Computed values

According to optB88-vdW//r2SCAN+rVV10, MoF6 adsorbed on a full inhibitor layer of ethanol (bound by EtOH + OH* → C2H5O* + H2O; 3.4 per nm²), less one molecule per cell, on amorphous SiO2 with 4.1 OH per nm² (1.45 nm² cell) (remark: not checked against measurements; one patch of a glass that a learned potential made; the slab has a lower form) has an adsorption energy of the intact molecule, negative when bound of -0.44 eV. According to HSE06 (relaxed in HSE06), interstitial H in non-crystalline InGaZnO4 (remark: a learned potential made the glass; not checked against measurements; in r2SCAN it would probably ionise first at some sites) has a σ(Ea,min) over sites for a single metal-to-metal H hop, q = -1 of 0.33 eV. At the HSE06-D3(BJ)//r2SCAN+rVV10 level, the reaction Ru(dmpd)2 → Ru(dmpd)* + dmpd* (Ru(dmpd)2 = bis(2,4-dimethylpentadienyl)ruthenium) on a-HfO2 with a surface OH coverage of 6.7 per nm² (1.19 nm² supercell) (remark: r2SCAN+rVV10 missed its lab check on barriers; a lower path may exist; crowded by its periodic images; one patch of a glass that a learned potential made; other bonds change too; the saddle may be that of another motion) shows an ETS − EIS, with the adsorbed state as initial state (IS) of 2.98 eV and a transition-state energy relative to the separated reactants of 1.26 eV. According to r2SCAN on HSE06 geometries, the B_C–O_i complex in 4H-SiC (4H polytype, charge 0, spin 1/2, on the hexagonal site of C, about Cs symmetry, nucleus: Si with 1 O at 1.63 Å and 3 C at 1.85 Å, 2.68 Å from the atom with the most spin) (remark: this charge is never the stable one) has a site spin magnetisation (Voronoi-cell integration) of 0.018 electrons. At the RPA@PBEsol//r2SCAN+rVV10 level, Mo(CO)6 on Mo(110) precovered with 0.5 ML O in threefold hollow sites, (2×1) cell (molecular adsorbate, areal density 0.89 nm⁻²) (remark: not checked against measurements; at best metastable, as a reacted form is lower in r2SCAN+rVV10) shows an electronic adsorption energy ΔE_ads, exothermic negative of -0.32 eV. At the transition-state theory on r2SCAN+rVV10 level, the reaction O-H* + MoO2(acac)2 → O-MoO2(acac)* + Hacac (MoO2(acac)2 = bis(acetylacetonato)dioxomolybdenum) on amorphous TiO2 with 4.1 OH per nm² (1.46 nm² cell, gas at 10 Pa) (remark: this method missed its lab check on sticking probabilities; a lower path may exist; a lower, reacted state exists; one patch of a glass that a learned potential made; the saddle may be that of another motion; with estimated vibrations) shows an Arrhenius activation energy of the reaction from the adsorbed state at 250 °C of 0.88 eV, a lg(A/s⁻¹) for the forward reaction of the adsorbed reactant, T = 250 °C of 12.9, a log10 of the first-order rate constant for reaction of the adsorbed species, in s⁻¹, at 250 °C of 4.5, a log10 of the reverse rate constant in s⁻¹ at 250 °C of 5.5 and a log10 of the reaction probability at 250 °C of -0.2. At the transition-state theory on ωB97M-V//r2SCAN+rVV10 level, the reaction Hthd → thd* + H* (by O-H scission, opening one of the surface's Si-N bonds; Hthd = 2,2,6,6-tetramethyl-3,5-heptanedione (enol)) on amorphous Si3N4 with 4.3 NH2 and 4.3 NH per nm² (2.33 nm² cell, gas at 10 Pa) (remark: r2SCAN+rVV10 missed its lab check on sticking probabilities; its edge-sharing tetrahedra may be unusually reactive; one patch of a glass that a learned potential made; the slab has a lower form; with estimated vibrations) shows a log10 of the first-order rate constant for reaction of the adsorbed species, in s⁻¹, at 250 °C of 6.8. According to B2GP-PLYP-D3(BJ)//ωB97X-D3(BJ), the gas-phase dissociative electron attachment e⁻ + SiHBrI2 → SiHI2 + Br⁻ (remark: not checked against measurements) has a thermodynamic threshold energy at 0 K of 0.46 eV. According to r2SCAN+rVV10, Al substitutional at the Sn site of freestanding single-layer 1T-SnS2 (remark: such values missed their lab check) has a charge-state transition level (2+/+) referenced to the VBM of -0.29 eV, a charge-state transition level (2+/+) under the CBM of 2.24 eV, a CTL (+2/+1) w.r.t. vacuum of -7.40 eV, a charge-state transition level (+/−) referenced to the VBM of 0.61 eV, a charge-state transition level (+/−) under the CBM of 1.34 eV and a CTL (+1/-1) w.r.t. vacuum of -6.50 eV. At the RPBE//rev-vdW-DF2 level, the reaction Mo(N(CH3)2)* → Mo(CH3NCH2)* + H* on Mo/N-terminated β-Mo2N(001) (remark: the barrier may be too low, as DFT didn't follow the whole path) shows an activation energy (Ea) relative to the adsorbed reactant state of 0.54 eV. According to r2SCAN meta-GGA, an O atom (bonded to 1 In, 2 Ga and 1 Zn; 3.14 Å from the defect) at an O vacancy (charge 0; the missing O was bonded to 1 In, 2 Ga and 1 Zn; nearest metals In at 1.4 Å, Ga at 1.8 Å, Zn at 2.5 Å, Ga at 2.5 Å and Ga at 3.5 Å) in amorphous indium gallium zinc oxide with an atomic ratio of In:Ga:Zn = 1:2:1 (remark: not checked against measurements; a learned potential made the glass; with the core hole its sign may differ) has an initial-state contribution to the O 1s binding energy shift from the average over O atoms in the defect-free film of -0.02 eV and an initial-state O 1s core-level shift (CLS) from the same atom's binding energy in the pristine structure of -0.17 eV. At the rev-vdW-DF2 level, an ordered monolayer of the phosphonic acid C12H27O3P (R-PO(OH)2 → RPO3* + H2, R = dodecyl) on bare Ta(110) substrate (packing density 5.21 molecules/nm², 2 per supercell) (remark: this kind of calculation missed its lab check) shows a monolayer height, measured from the uncoated surface's highest atom to the molecules' highest atom with H omitted of 16.6 Å.